Ba2Cu2OS3 (Fmmm) by SevenNet-0 (machine-learned potential) → bulk modulus K 51 GPa
Co4Ni (Immm) by PET-OMat-S (machine-learned potential) → bulk modulus K 170 GPa
BaInMgSr (F-43m) by MACE-MPA-0 (machine-learned potential) → bulk modulus K 25 GPa
Pd2Sc3Zn3 (P-62m) by MACE-MPA-0 (machine-learned potential) → bulk modulus K 74 GPa
Bi3Te2Se2 (C2/m) by PET-MAD-S 1.6 (machine-learned potential) → bulk modulus K 26 GPa
Sr2OTe (Cmcm) by PBEsol → bulk modulus K 44 GPa
Al2InTi3 (P4/mmm) by PET-MAD-S 1.6 (machine-learned potential) → bulk modulus K 106 GPa
Co3NiTaZr (R3m) by EAM (force field) → bulk modulus K 170 GPa
CoNiSn4 (R-3m) by PBEsol → bulk modulus K 102 GPa
Hf2Ir9Nb (P-3m1) by SevenNet-0 (machine-learned potential) → bulk modulus K 287 GPa
YAlNb2O8 (C2) by r2SCAN → bulk modulus K 200 GPa
K4LiNaP2 (C2/m) by PET-OMat-S+D3(BJ) (machine-learned potential) → bulk modulus K 20 GPa
BiSc3Te2 (Immm) by PBEsol → bulk modulus K 68 GPa
Pt3Cu2 (P-3m1) by MEAM (force field) → bulk modulus K 210 GPa
MoPt5 (P-62m) by MEAM (force field) → bulk modulus K 272 GPa
Ni2CuAl4 (Amm2) by PET-OMat-S (machine-learned potential) (remark: doubtful: the cell is unstable against strain in DFT) → bulk modulus K 124 GPa